Calculated properties

## fcc Rh Σ7 (321)[1̄11] symmetrical tilt boundary containing Ag, 1 solute atom per 0.81 nm²
r²SCAN results
remark: not checked against measurements; the host has moments that may be an artifact
surface binding energy of the solute relative to a substitutional site in bulk Rh, negative for binding, for the site inherited from the cleaved boundary: -1.10 eV